DFT results

r²SCAN+rVV10 predicts that rhombohedral Ta₃Co₂Si₂Te₂ (R3m) (remark: the magnetic order is undecided) has a net magnetization of 0.06 μ_B/atom.
PBE predicts that rhombohedral SrSn₂As₂ (R3̄m) has a net magnetization of 0.00 μ_B/atom.
r²SCAN+U predicts that rhombohedral Ba₂Fe₆O₁₁ (R3) has a net magnetization of 0.00 μ_B/atom.
r²SCAN predicts that cubic CsRb₂Rh (Fm3̄m) has a net magnetization of 0.00 μ_B/atom.